Calculations on monoclinic MoTiSi₂ in C2/m with r2SCAN meta-GGA yield a DOS within ~0.2 eV of E_F of 0.600 states/eV per atom, a mean Fermi velocity ⟨v_F⟩ of 4.975 10⁵ m/s, a directionally averaged bare plasma frequency of 5.748 eV and a ρ × λ (directional average) of 8.683 10⁻¹⁶ Ω m².

With HSE06 hybrid DFT, we obtain for rhombohedral ZnPt₃CaSr in R3m (at a pressure of 15 GPa) a lowest Γ-point phonon frequency excluding acoustic modes (imaginary reported as negative) of 87.88 cm-1.